Q: What does hybrid DFT (HSE06) give for Ca2CdTe2S (space group Immm) (on the lattice of Ca2MgTe2S)?
A: The calculated band-gap energy is 1.5 eV.

Q: What does WC give for cubic perovskite BaFeO3?
A: The calculated band-gap energy is 0.0 eV.

Task: estimate the hybrid DFT (HSE06) result for monoclinic BAl3P2Sb2 (space group Cm, monoclinic) (remark: doubtful).
Answer: calculated band-gap energy 0.3 eV

Task: estimate the hybrid DFT (HSE06) result for monoclinic PbCdSn2Se4 (space group P2/m, monoclinic) ([100] axis strained uniaxially by -0.75%).
Answer: calculated band-gap energy 0.0 eV

Q: What does hybrid DFT (HSE06) give for trigonal Al3As2Sb (space group P3m1, trigonal)?
A: The calculated band-gap energy is 1.4 eV.

Q: What does PBEsol+D4 give for monoclinic sulfur mononitride (space group P2_1/c, monoclinic) (at 3 GPa) (remark: doubtful: a label or description may not fit the structure that was computed)?
A: The calculated band-gap energy is 1.1 eV.

Q: What does DFT (PBEsol) give for hexagonal discandium carbide (space group P6_3/mmc, hexagonal)?
A: The calculated band-gap energy is 0.0 eV.

Task: estimate the hybrid DFT (HSE06) result for rhombohedral Sc2SbSe (space group R3m, rhombohedral).
Answer: calculated band-gap energy 0.0 eV